DFT results

vdW-DF predicts that Sn3ReS6Se2 [P3m1, no. 156] (remark: doubtful: it includes the strain energy of another functional's geometry) has a heat of formation of -0.05 eV atom⁻¹.